First-principles data

compound, system, method, remark, result
"amorphous mixed oxide of indium, gallium and zinc in the atomic proportions 3:2:1", "O atom (bonded to 1 In and 2 Ga; 2.74 Å from the defect) at an O vacancy (charge 0; the missing O was bonded to 2 In and 2 Ga; nearest metals Ga at 1.7 Å, Ga at 1.8 Å, In at 2.0 Å, In at 2.4 Å and In at 3.5 Å)", HSE06 on r2SCAN geometries, such values missed their lab check; a learned potential made the glass; includes a lasting rearrangement of the glass, quadrupole coupling C_Q of ¹⁷O 5.03 MHz
amorphous In-Ga-Zn oxide (In:Ga:Zn = 1:2:1), "O atom (bonded to 2 Ga and 2 Zn; 3.68 Å from the defect) at an O vacancy (charge 0; the missing O was bonded to 2 Ga and 2 Zn; nearest metals Ga at 1.3 Å, Zn at 1.8 Å, Zn at 2.0 Å, Ga at 2.4 Å and Ga at 3.2 Å)", LAK on r2SCAN geometries, such values missed their lab check; a learned potential made the glass; includes a lasting rearrangement of the glass, quadrupole coupling C_Q of ¹⁷O 3.02 MHz
amorphous In-Zn-O with In:Zn = 1:1, "O atom (bonded to 2 In and 2 Zn; 3.03 Å from the defect) at interstitial H (charge -1; as H on metal; nearest metals In at 1.9 Å, Zn at 2.0 Å, In at 2.2 Å, In at 3.0 Å and In at 3.4 Å)", LAK on r2SCAN geometries, such values missed their lab check; a learned potential made the glass; usually not the lowest form at this charge; includes a lasting rearrangement of the glass, quadrupole coupling C_Q of ¹⁷O 2.70 MHz
amorphous Ga-Zn-O with Ga:Zn = 1:1, "O atom (neighbours Ga at 1.84 Å (which has 3 O), Ga at 1.87 Å (4 O), Zn at 2.09 Å (4 O); 2.07 Å from the defect) at an O vacancy holding one H (charge +1; as H on metal; the missing O was bonded to 2 Ga and 1 Zn; nearest metals Ga at 1.5 Å, Ga at 2.1 Å, Zn at 2.3 Å, Ga at 3.3 Å and Ga at 3.4 Å)", LAK on r2SCAN geometries, such values missed their lab check; a learned potential made the glass, quadrupole coupling C_Q of ¹⁷O 5.85 MHz; field-gradient asymmetry η 0.16
"amorphous mixed oxide of indium, gallium and zinc in the atomic proportions 1:1:2", "O atom (bonded to 2 In and 2 Zn; to 1 In and 3 Zn without the defect; 3.24 Å from the defect) at an O vacancy with one H 3.7 Å away (charge -1; as H on metal; the missing O was bonded to 2 Ga and 1 Zn; the metals nearest to the vacant site are Zn at 1.4 Å, In at 1.9 Å, Zn at 2.3 Å, Ga at 3.0 Å and Zn at 3.3 Å)", r²SCAN, "such values missed their lab check; a learned potential made the glass; metals trap two of the electrons, and in HSE06 such forms are almost never as stable as charge +1", quadrupole coupling C_Q of ¹⁷O 4.13 MHz; field-gradient asymmetry η 0.41
amorphous In-Ga oxide (In:Ga = 3:1), "O atom (bonded to 3 In and 1 Ga; 3.49 Å from the defect) at an O vacancy (charge 0; the missing O was bonded to 4 In; nearest metals In at 1.5 Å, In at 2.2 Å, In at 2.2 Å, In at 2.5 Å and In at 3.7 Å)", HSE06 on r2SCAN geometries, "such values missed their lab check; a learned potential made the glass; the sign means little, as η is near 1", quadrupole coupling C_Q of ¹⁷O 1.76 MHz
amorphous In-Zn oxide (In:Zn = 2:1), "O atom (bonded to 4 In; 3.87 Å from the defect) at an O vacancy holding one H (charge +1; as H on metal; the missing O was bonded to 3 In; nearest metals In at 2.0 Å, In at 2.3 Å, In at 2.4 Å, In at 3.1 Å and In at 3.2 Å)", r²SCAN, such values missed their lab check; a learned potential made the glass; the structure isn't a minimum in HSE06, quadrupole coupling C_Q of ¹⁷O 2.69 MHz; field-gradient asymmetry η 0.36
"amorphous mixed oxide of indium, gallium and zinc in the atomic proportions 10:1:1", "O atom (bonded to 3 In and 1 Zn at 2.01 to 2.34 Å), defect-free, melt-quenched sample 5", r2SCAN with semicore states, such values missed their lab check; a learned potential made the glass, quadrupole coupling C_Q of ¹⁷O 2.61 MHz
amorphous In-Zn-O with In:Zn = 1:2, "O atom (bonded to 1 In and 3 Zn; 3.76 Å from the defect) (the lower in coupling of 2 such) at an O vacancy (charge 0; the missing O was bonded to 1 In and 3 Zn; nearest metals Zn at 1.7 Å, In at 2.4 Å, Zn at 2.4 Å, Zn at 2.7 Å and Zn at 3.0 Å)", LAK on r2SCAN geometries, such values missed their lab check; a learned potential made the glass, quadrupole coupling C_Q of ¹⁷O 2.39 MHz
amorphous In-Ga-Zn oxide (In:Ga:Zn = 5:1:3), "O atom (bonded to 2 In and 1 Ga; 2.98 Å from the defect) at an O vacancy holding one H (charge +1; as H on metal; the missing O was bonded to 3 In and 1 Zn; nearest metals Zn at 1.9 Å, In at 2.1 Å, In at 2.2 Å, In at 2.8 Å and Zn at 3.0 Å)", HSE06 on r2SCAN geometries, such values missed their lab check; a learned potential made the glass, quadrupole coupling C_Q of ¹⁷O 6.31 MHz
"amorphous mixed oxide of indium, gallium and zinc in the atomic proportions 1:3:6", "O atom (bonded to 2 Ga; to 2 Ga and 1 Zn without the defect; 2.51 Å from the defect) at an O vacancy (charge +2; the missing O was bonded to 2 Ga and 1 Zn; nearest metals Ga at 1.8 Å, Zn at 1.9 Å, Ga at 2.7 Å, In at 3.1 Å and Zn at 3.1 Å)", LAK on r2SCAN geometries, such values missed their lab check; a learned potential made the glass, quadrupole coupling C_Q of ¹⁷O 5.33 MHz
"amorphous mixed oxide of indium, gallium and zinc in the atomic proportions 2:3:1", "O atom (bonded to 2 In, 1 Ga and 1 Zn; 3.56 Å from the defect) at an O vacancy with one H 3.4 Å away (charge -1; as H on metal; the missing O was bonded to 2 In, 1 Ga and 1 Zn; the metals nearest to the vacant site are In at 1.5 Å, In at 1.8 Å, In at 2.6 Å, In at 2.8 Å and Ga at 3.4 Å)", r²SCAN, "such values missed their lab check; a learned potential made the glass; metals trap two of the electrons, and in HSE06 such forms are almost never as stable as charge +1", quadrupole coupling C_Q of ¹⁷O 3.36 MHz; field-gradient asymmetry η 0.09
"amorphous mixed oxide of indium, gallium and zinc in the atomic proportions 5:1:6", "O atom (bonded to 2 In and 2 Zn; to 2 In and 3 Zn without the defect; 2.78 Å from the defect) at an O vacancy (charge +2; the missing O was bonded to 1 In and 2 Zn; nearest metals In at 2.2 Å, Zn at 2.7 Å, Zn at 2.8 Å, Zn at 2.8 Å and Zn at 3.0 Å)", HSE06 on r2SCAN geometries, such values missed their lab check; a learned potential made the glass; includes a lasting rearrangement of the glass, quadrupole coupling C_Q of ¹⁷O 1.98 MHz
amorphous In-Ga-O with In:Ga = 2:1, "O atom (bonded to 3 In and 1 Ga at 1.96 to 2.34 Å), defect-free, melt-quenched sample 8", r2SCAN with semicore states, such values missed their lab check; a learned potential made the glass, quadrupole coupling C_Q of ¹⁷O 3.00 MHz
"amorphous mixed oxide of indium, gallium and zinc in the atomic proportions 3:1:1", "O atom (bonded to 1 In and 2 Ga at 1.82 to 2.30 Å), defect-free, melt-quenched sample 6", r2SCAN with semicore states, such values missed their lab check; a learned potential made the glass, quadrupole coupling C_Q of ¹⁷O 5.23 MHz
amorphous In-Zn-O with In:Zn = 5:1, "O atom (bonded to 2 In and 2 Zn at 1.93 to 2.26 Å), defect-free, melt-quenched sample 7", LAK on r2SCAN geometries, such values missed their lab check; a learned potential made the glass, quadrupole coupling C_Q of ¹⁷O -1.53 MHz
amorphous Ga₂O₃, "O atom (bonded to 3 Ga; 3.13 Å from the defect) at an O vacancy with one H 2.5 Å away (charge -1; as H on metal; the missing O was bonded to 3 Ga; the metals nearest to the vacant site are Ga at 1.1 Å, Ga at 1.6 Å, Ga at 2.5 Å, Ga at 3.1 Å and Ga at 3.4 Å)", HSE06 on r2SCAN geometries, such values missed their lab check; a learned potential made the glass; metals trap two of the electrons, quadrupole coupling C_Q of ¹⁷O 6.32 MHz
amorphous Ga-Zn-O with Ga:Zn = 1:2, "O atom (bonded to 3 Ga; 2.98 Å from the defect) at an O vacancy (charge +2; the missing O was bonded to 1 Ga and 3 Zn; nearest metals Zn at 2.3 Å, Zn at 2.4 Å, Zn at 2.7 Å, Ga at 3.0 Å and Ga at 3.5 Å)", LAK on r2SCAN geometries, such values missed their lab check; a learned potential made the glass, quadrupole coupling C_Q of ¹⁷O 4.72 MHz
"amorphous mixed oxide of indium, gallium and zinc in the atomic proportions 1:4:1", "O atom (bonded to 2 Ga and 1 Zn at 1.88 to 1.90 Å), defect-free, melt-quenched sample 5", r2SCAN with semicore states, such values missed their lab check; a learned potential made the glass, quadrupole coupling C_Q of ¹⁷O 3.76 MHz
amorphous InGaZnO4 of low density (5.24 g/cm³), "O atom (bonded to 4 In; 3.48 Å from the defect) at an O vacancy with one H 2.6 Å away (charge -1; as H on metal; the missing O was bonded to 2 In and 2 Zn; the metals nearest to the vacant site are In at 1.6 Å, In at 2.0 Å, Zn at 2.2 Å, Zn at 2.3 Å and Ga at 3.4 Å)", HSE06 on r2SCAN geometries, "such values missed their lab check; a learned potential made the glass; metals trap two of the electrons, and in HSE06 such forms are almost never as stable as charge +1", quadrupole coupling C_Q of ¹⁷O -2.67 MHz
"amorphous mixed oxide of indium, gallium and zinc in the atomic proportions 3:1:2", "O atom (bonded to 3 In and 1 Zn; 3.64 Å from the defect) at an O vacancy (charge +2; the missing O was bonded to 1 In, 1 Ga and 1 Zn; nearest metals Zn at 1.8 Å, Ga at 2.0 Å, In at 2.6 Å, In at 3.3 Å and In at 3.4 Å)", LAK on r2SCAN geometries, such values missed their lab check; a learned potential made the glass; the structure isn't a minimum in HSE06, quadrupole coupling C_Q of ¹⁷O 1.49 MHz
amorphous In-Zn oxide (In:Zn = 1:5), "O atom (neighbours Zn at 1.90 Å (which has 4 O), Zn at 1.95 Å (4 O), In at 2.06 Å (5 O); 2.81 Å from the defect) at an O vacancy holding two H (charge 0; as two H on metals; the missing O was bonded to 4 Zn; nearest metals Zn at 1.9 Å, Zn at 1.9 Å, Zn at 2.3 Å, Zn at 2.4 Å and Zn at 3.1 Å)", LAK on r2SCAN geometries, such values missed their lab check; a learned potential made the glass, quadrupole coupling C_Q of ¹⁷O 2.09 MHz; field-gradient asymmetry η 0.79
amorphous In-Ga-Zn oxide (In:Ga:Zn = 1:3:2), "O atom (bonded to 3 In and 1 Zn at 1.98 to 2.21 Å), defect-free, quenched sample 6", LAK on r2SCAN geometries, "such values missed their lab check; a learned potential made the glass; the sign means little, as η is near 1", quadrupole coupling C_Q of ¹⁷O 2.13 MHz
amorphous In-Ga oxide (In:Ga = 1:1), "O atom (bonded to 3 In and 1 Ga; to 3 In without the defect; 2.19 Å from the defect) at an O vacancy holding two H (charge 0; as two H on metals; the missing O was bonded to 2 In and 1 Ga; nearest metals Ga at 1.7 Å, In at 2.2 Å, In at 2.2 Å, In at 3.6 Å and Ga at 3.7 Å)", LAK on r2SCAN geometries, such values missed their lab check; a learned potential made the glass, quadrupole coupling C_Q of ¹⁷O 1.65 MHz
amorphous Ga-Zn oxide (Ga:Zn = 5:1), "O atom (bonded to 3 Ga at 1.87 to 2.19 Å), defect-free, quenched sample 8", LAK on r2SCAN geometries, such values missed their lab check; a learned potential made the glass, quadrupole coupling C_Q of ¹⁷O 4.20 MHz
amorphous In-Ga-Zn oxide (In:Ga:Zn = 2:1:3), "O atom (bonded to 1 Ga and 4 Zn; 2.67 Å from the defect) at interstitial H (charge -1; as H on metal; nearest metals Zn at 1.6 Å, Zn at 1.7 Å, Ga at 2.5 Å, Zn at 2.5 Å and Ga at 3.0 Å)", r²SCAN, such values missed their lab check; a learned potential made the glass; usually not the lowest form at this charge, quadrupole coupling C_Q of ¹⁷O -1.05 MHz; field-gradient asymmetry η 0.45
amorphous In-Ga-O with In:Ga = 1:2, "O atom (bonded to 1 In and 2 Ga at 1.85 to 2.16 Å), defect-free, melt-quenched sample 5", r2SCAN with semicore states, such values missed their lab check; a learned potential made the glass, quadrupole coupling C_Q of ¹⁷O 5.55 MHz
amorphous Ga-Zn-O with Ga:Zn = 1:5, "O atom (bonded to 2 Ga and 1 Zn; 3.86 Å from the defect) at interstitial H (charge -1; as a hydroxyl; nearest metals Zn at 2.5 Å, Zn at 2.5 Å, Zn at 3.3 Å, Zn at 3.4 Å and Zn at 3.6 Å)", LAK on r2SCAN geometries, "such values missed their lab check; a learned potential made the glass; it may ionize in a larger cell; metals trap two of the electrons, and in HSE06 such forms are almost never as stable as charge +1", quadrupole coupling C_Q of ¹⁷O 3.92 MHz
amorphous Ga-Zn-O with Ga:Zn = 2:1, "O atom (bonded to 2 Ga and 2 Zn; to 1 Ga and 2 Zn without the defect; 3.14 Å from the defect) at interstitial H (charge -1; as a hydroxyl; nearest metals Ga at 2.4 Å, Zn at 2.7 Å, Ga at 2.7 Å, Ga at 3.0 Å and Zn at 3.1 Å)", r²SCAN, such values missed their lab check; a learned potential made the glass; metals trap two of the electrons, quadrupole coupling C_Q of ¹⁷O 2.35 MHz; field-gradient asymmetry η 0.56
amorphous In-Ga-O with In:Ga = 1:5, "O atom (bonded to 3 Ga; 3.65 Å from the defect) at an O vacancy (charge 0; the missing O was bonded to 1 In and 2 Ga; nearest metals Ga at 1.6 Å, Ga at 2.1 Å, In at 2.2 Å, Ga at 3.0 Å and Ga at 3.3 Å)", HSE06 on r2SCAN geometries, such values missed their lab check; a learned potential made the glass, quadrupole coupling C_Q of ¹⁷O 4.67 MHz
amorphous In-Zn oxide (In:Zn = 1:3), "O atom (bonded to 4 Zn; 2.41 Å from the defect) at interstitial H (charge -1; as a hydroxyl; nearest metals Zn at 2.4 Å, Zn at 2.4 Å, Zn at 2.7 Å, Zn at 2.8 Å and Zn at 2.9 Å)", LAK on r2SCAN geometries, "such values missed their lab check; a learned potential made the glass; it may ionize in a larger cell; metals trap two of the electrons, and in HSE06 such forms are almost never as stable as charge +1; includes a lasting rearrangement of the glass", quadrupole coupling C_Q of ¹⁷O -1.56 MHz
"amorphous mixed oxide of indium, gallium and zinc in the atomic proportions 1:1:4", "O atom (bonded to 2 In, 1 Ga and 1 Zn at 1.84 to 2.17 Å), defect-free, melt-quenched sample 6", LAK on r2SCAN geometries, such values missed their lab check; a learned potential made the glass, quadrupole coupling C_Q of ¹⁷O -2.17 MHz